DFT results

Li2TaNbO6 (space group R3); LDA; highest zone-centre vibration of the computed cell 905.3 cm⁻¹; energy of mixing from LiNbO3 and LiTaO3 in the R3c structure 1.351 meV/atom
ScSbTe3 (space group P2/m); MACE-MPA-0+D3(BJ) (machine-learned potential); volume 30.5 Å³ per atom
Ga2SeS (space group P-3m1), freestanding sheet, N = 2 layers; LDA; cleavage energy 0.14 J/m²
WTi3C4 (space group R-3m), (11-20)-oriented surface, 7.6 Å thick film; PBE; work function 3.70 eV
ScCu2AlO4 (space group P-3m1), (11-20)-oriented surface, 7.5 Å thick film; HSEsol; ionization potential 4.95 eV
WReO6 (space group P4/mmm), neutral Re vacancy, 32-atom cell; PBE; mean outward shift of the defect site's first shell of neighbours 0.066 Å; largest shift of a host atom 0.231 Å
GaAl2P3 (space group P3m1), Si at the P position (SiP) (next to 1 Al and 3 Ga), 8.33% Si substitution; r2SCAN (remark: doubtful: the moment doesn't fit the electron count, so bands are partly filled on this k-mesh); computed widest gap near the Fermi level 1.232 eV; computed gap between filled and empty levels 0.000 eV
Ga2AlAs3 (space group P3m1), Bi substituting for As (site 5 of 6), 4.17% Bi; PBEsol; lattice constant a 4.044 Å; lattice constant c 19.76 Å; mean distance from the doped site to its 4 nearest neighbours 2.634 Å; change in volume per atom 1.405 %